FrCsAt2 (P4/mmm) by HSE06 -> calculated electronic band gap 3.56 eV
ordered Cd0.25Hg0.75Te (#38) by PBEsol -> Γ-point frequency of the computational cell's topmost phonon branch 152.2 cm^-1, E_mix (ref. CdTe and HgTe, both P42/mnm) 3.105 meV atom⁻¹
HfNV2 (#129), at the lattice parameters of TiV2N by HSE06 (remark: without LO-TO splitting) -> highest optical phonon frequency at Γ 669 cm^-1
SnGe (F-43m), +4.5% biaxial strain in the (001) plane, other dimensions held by HSE06 -> elastic strain energy 41.64 meV atom⁻¹, mean in-plane stress (negative in compression) 4.654 GPa
Hf2O8SnV (#35) by PET-OMat-S (machine-learned potential) -> average volume per atom 12.1 Å3/atom
AuSiSr (#194) by MACE-MPA-0 (machine-learned potential) -> lowest q = 0 optical phonon frequency ν_opt (minus sign if imaginary) 51.83 cm^-1
ordered Sn0.5Ge1.5C (#8) by PBEsol -> DOS near E_F (about ±0.2 eV) 0.314 states/eV per atom
AgPt3 (#47) by PBEsol -> DOS near E_F (about ±0.2 eV) 1.287 states/eV per atom, average v_F 3.084 10⁵ m/s, intraband plasma frequency ω_p (isotropic average) 5.838 eV, orientation-averaged ρλ product 6.588 10⁻¹⁶ Ω m²
AgMg6Pt (#139) by WC -> DOS near E_F (about ±0.2 eV) 0.287 states/eV per atom
AlNaTe2 (#122), at the lattice parameters of AgAlTe2 by HSE06 -> average nearest-neighbor distance 2.647 Å, average of the 4 shortest interatomic distances from the Na site 2.884 Å
CuBC4N4 (copper(I) tetracyanoborate) (#215) by r2SCAN+D4 -> average volume per atom 15.5 Å3/atom
FeV2 (#164), 2.5 GPa by LDA -> DOS near E_F (about ±0.2 eV) 0.653 states/eV per atom
Au3CdMg2Zn2 (#71) by r2SCAN -> ρ_calc 10.61 g/cm³, average nearest-neighbor distance 2.730 Å, lattice parameter a 3.707 Å, length of lattice vector b 4.258 Å, lattice constant c 17.51 Å, average of the 12 shortest interatomic distances from the Au site 2.951 Å
anosovite-type tantalum(V) nitride, (010) plane strained biaxially by +1.5% by r2SCAN -> lowest q = 0 optical phonon frequency ν_opt (minus sign if imaginary) 82.20 cm^-1, average κ_L at 300 K 10.29 W/mK, average lattice thermal conductivity of the isotopically pure crystal at 300 K 10.29 W/mK
La4Lu2O9 (#164) by HSE06 -> ρ_calc 7.663 g/cm³, average nearest-neighbor distance 2.341 Å, lattice parameter a 3.815 Å, lattice constant c 18.05 Å, average of the 4 shortest interatomic distances from the Lu site 2.240 Å
AuLaS2 (#12) by r2SCAN+D4 (remark: doubtful) -> harmonic average of the effective mass of holes over crystal directions 1.035 m0
MnSi2 (manganese disilicide) (#123) by LDA -> elastic modulus C13 122.2 GPa, elastic modulus C33 430.7 GPa, elastic modulus C44 121.7 GPa, largest atomic spin magnetic moment 0.003 μ_B, ν_VRH 0.252, polycrystalline longitudinal sound velocity 8.441 km/s
CaNiSi2 (#166) by PBEsol -> elastic modulus C13 42.78 GPa, elastic modulus C33 110.7 GPa, elastic modulus C44 50.40 GPa, intraband plasma frequency ω_p (isotropic average) 4.900 eV, intraband plasma frequency ω_p (E ∥ ab) 5.324 eV, c-axis Drude plasma frequency 3.914 eV
CaPtSi (#129) by PBEsol -> average volume per atom 19.9 Å3/atom
GaAl4P5 (I-4), +1.6% biaxial strain in the (001) plane, other dimensions held by HSE06 -> calculated electronic band gap 2.25 eV
CsCl-type ruthenium monosilicide by r2SCAN-L -> average volume per atom 12.6 Å3/atom
BaInSb (#36) by PBEsol -> average volume per atom 36.3 Å3/atom
NbRuSi (#187) by HSE06 -> calculated electronic band gap 0.00 eV; vs lab value: NbRuSi (TiFeSi type, oI36, Ima2): band gap 0 eV (a metal, no gap)
Ga5InP5Sb (#156), (0001) plane strained biaxially by +1.2% by r2SCAN -> relative change in the (0001) interplanar spacing -0.434 %